r2SCAN+rVV10//rev-vdW-DF2 run on reaction WO2Cl2(g) + 3/11 chd(g) → W(s) + 3/11 CO2(g) + 15/11 CO(g) + 2 HCl(g) + 1/11 H2O(g), chd: 1,3-cyclohexadiene (remark: this method missed its lab check, putting depositions too far uphill) finished: ΔE_rxn (electronic) = 3.36 eV, Gibbs free energy of reaction at 200 °C and 1 bar partial pressure of each gas = 1.49 eV, Gibbs free energy of reaction at 300 °C and 1 bar partial pressure of each gas = 1.15 eV, Gibbs free energy of reaction at 400 °C and 1 bar partial pressure of each gas = 0.81 eV